compound & symmetry & system & method & remark & phonon-limited in-plane resistivity ρ$_{ab}$ at 300 K [μΩ-cm] & phonon-induced electrical resistivity in the c direction at 300 K [μΩ-cm] & electron-phonon mass enhancement parameter λ & average distance an electron travels between collisions at 300 K [nm] \\
\hline
BaN2 & I4/mmm & - & PBEsol & - & 24.32 & 10.82 & 0.470 & 6.788 \\
TaMoRu4Rh2 & P4/mmm & - & r2SCAN & - & 15.56 & 15.09 & 0.557 & 6.393 \\
Sc$_{2}$GeTe & P6$_{3}$/mmc, No. 194 & - & r2SCAN & doubtful & 26.20 & 40.66 & 0.105 & 20.95 \\
CaVB$_{4}$ (calcium vanadium boride) & P6/mmm, No. 191 & same cell size and shape as CaNbB$_{4}$ & PBEsol & - & 20.50 & 48.98 & 0.410 & 5.444 \\